First-principles data

anatase TiO2 co-doped with 1 B on Ti and 1 F on O sites per 8 formula units, lowest arrangement found, stress-free, space group P1, the ideal anatase cell's axes a ≤ b / DFT-PBEsol (remark: not checked against measurements; the cell is polar, so this may be a frozen ferroelectric's response; includes local shifts around the defects) / ionic contribution to the polarization based on formal charges 21.9 μC cm⁻²
Ruddlesden-Popper phase Sr5Ti4O13, (001) film at +0.5% biaxial strain, space group C2/c, the ideal Ruddlesden-Popper cell's axes a ≤ b / DFT (LDA) (remark: not checked against measurements; functionals disagree on whether it's polar) / ionic contribution to the polarization based on formal charges 0.0 μC cm⁻²
perovskite cell of 8 SrTiO3 units with 4 of its strontium atoms replaced by barium, one quasi-random cell, (001) film at 0% biaxial strain, space group Cc, pseudocubic axes a ≤ b / DFT (LDA) (remark: not checked against measurements; for one orientation of the dopants; the cell is polar, so this may be a frozen ferroelectric's response; omits the quantum motion that keeps real SrTiO3 non-polar; includes local shifts around the defects) / ionic contribution to the polarization based on formal charges 12.4 μC cm⁻²
perovskite cell of 8 BaTiO3 units with 2 of its barium atoms replaced by calcium, one quasi-random cell, stress-free, space group P4mm, pseudocubic axes a ≤ b ≤ c / DFT (LDA) (remark: not checked against measurements; the perovskite cell's tilts and polarity may come from its cation order; the cell is polar, so this may be a frozen ferroelectric's response; includes local shifts around the defects) / ionic contribution to the polarization based on formal charges 25.6 μC cm⁻²
perovskite CaTiO3 with 1 La for Ca and 1 N for O in 8 formula units, lowest arrangement found, stress-free, space group P1, pseudocubic axes a ≤ b ≤ c / r2SCAN+rVV10 (remark: not checked against measurements; functionals disagree on how polar it is; the cell is polar, so this may be a frozen ferroelectric's response; includes local shifts around the defects) / ionic contribution to the polarization based on formal charges 4.8 μC cm⁻²
perovskite cell of 4 SrTiO3 units with 1 of its titanium atoms replaced by zirconium, (111) film at +2% biaxial strain, space group P1, pseudocubic axes a ≤ b ≤ c / DFT (LDA) (remark: not checked against measurements; for one orientation of the dopants; the cell is polar, so this may be a frozen ferroelectric's response; omits the quantum motion that keeps real SrTiO3 non-polar; includes local shifts around the defects) / ionic contribution to the polarization based on formal charges 14.2 μC cm⁻²
rutile TiO2 with 1 Ti replaced by Be and 2 by Ta in a supercell of 16 formula units, lowest arrangement found, stress-free, space group Cm, the ideal rutile cell's axes a ≤ b / r2SCAN+rVV10 (remark: not checked against measurements; the rutile cell is partly reconstructed; the rutile cell can't hold a distortion that may lower it; the cell is polar, so this may be a frozen ferroelectric's response; undoped rutile TiO2 comes out much too soft; includes local shifts around the defects) / ionic contribution to the polarization based on formal charges 14.0 μC cm⁻²
rutile TiO2 with 2 In for Ti and 2 Sb for Ti in 8 formula units, lowest arrangement found, stress-free, space group C2/m, the ideal rutile cell's axes a ≤ b / r2SCAN+rVV10 (remark: not checked against measurements; functionals disagree on whether it's polar; undoped rutile TiO2 comes out much too soft; includes local shifts around the defects) / ionic contribution to the polarization based on formal charges 0.0 μC cm⁻²